First-principles data

- free-standing wurtzite (P6_3mc) AlN(10-10) slab with 6 cation layers, 3×2 cell, bare, 1 In_Al per 92 Å² cell, dopants in the second cation layer: PBEsol on r²SCAN+rVV10 geometries (remark: the same calculation in r2SCAN+rVV10 missed its lab check) In segregation energy from the middle of the slab, negative values favourable -0.113 eV per In